At the MACE-MPA-0 (machine-learned potential) level, the (110) surface of K3CrH6 (Fm-3m) (5.9 Å film) shows a surface energy σ of 0.4 J m⁻².
According to DFT (r2SCAN), Ta2IrNi8 (C2/m) has an average volume per atom of 12 Å³ per atom.
At the mBEEF level, an Y2Al(001) slab (Pnma) (18.7 Å thick film) shows a calculated energy gap of 0.0 eV.
According to DFT (LDA), a substitutional O impurity at the N site (next to 1 B) in La2YNi2B2N3 (I4/mmm) (1 of 15 replaced) (remark: doubtful: it includes the strain energy of another functional's geometry) has a substitutional energy of -2.0 eV.
At the r2SCAN+D3(BJ) level, PtSnV2Se8 (C2/m) shows an average DOS within approximately ±0.4 eV of the Fermi level of 0.527 states/eV per atom, a spin polarization near E_F of 56.64 % and a maximum local spin moment of 1.502 μ_B.
According to HISS, a substitutional Ca impurity at the La site (4-fold site) in La3NbO7 (Cmcm) (16.7% Ca substitution) has a total spin moment m_s of the cell of 1 μ_B.
According to DFT (r2SCAN), a PdAgSn4(101) slab (P4/mmm) (15.1 Å thick film) has a surface energy σ of 0.5 J m⁻².
According to HSE12, an YInSe3(010) slab (P2_1/m) (4.1 Å thick film) has a calculated energy gap of 2.9 eV.
At the MACE-MPA-0 (machine-learned potential) level, a neutral N interstitial in VIr7 (Fm-3m) (32-atom cell, Ir-rich) shows an E_f of 2.3 eV.
At the MS-PBEl level, neutral interstitial B in ScPtZn (Cmcm) (supercell size: 36 atoms) shows an average DOS within approximately ±0.4 eV of the Fermi level of 0.472 states/eV per atom.
At the PET-OMat-S (machine-learned potential) level, an InGa3AlSb5(010) slab (Cm) (6.6 Å thick film) shows a surface energy σ of 0.4 J m⁻².
According to MS1, neutral interstitial B in RuIr6Ga (P4/mmm) (32-atom simulation cell, with respect to the elemental phases) (remark: doubtful: it includes the strain energy of another functional's geometry) has an E_f of 0.4 eV.
According to hybrid DFT (HSE06), FeCoNiAl (F-43m) has an average DOS within approximately ±0.4 eV of the Fermi level of 0.277 states/eV per atom, a spin polarization near E_F of -24.28 % and a maximum local spin moment of 3.530 μ_B.
According to r2SCAN+rVV10, a substitutional Cr impurity at the vanadium site in VPd2Cu (Fmmm) (1 of 8 replaced) has an average DOS within approximately ±0.4 eV of the Fermi level of 0.665 states/eV per atom, a spin polarization near E_F of -2.56 %, a total spin moment m_s of the cell of 1.011 μ_B and a maximum local spin moment of 3.444 μ_B.
According to r2SCAN+rVV10, an Y2IrNi(010) slab (P2_1/m) (4.1 Å thick film) has a work function φ of 3.3 eV.
At the DFT (r2SCAN) level, a substitutional Al impurity at the Pt site in CaPtGe (Imm2) (1 of 8 replaced) shows an average DOS within approximately ±0.4 eV of the Fermi level of 0.282 states/eV per atom.